DFT results

* As<sub>3</sub>In<sub>6</sub>PSb<sub>2</sub> (C2, monoclinic): DFT-LDA (remark: doubtful: it includes the strain energy of another functional's geometry) energy relative to the composition-weighted average of In<sub>6</sub>PAs<sub>5</sub> and In<sub>6</sub>PSb<sub>5</sub> in their C222 forms 10.70 meV per atom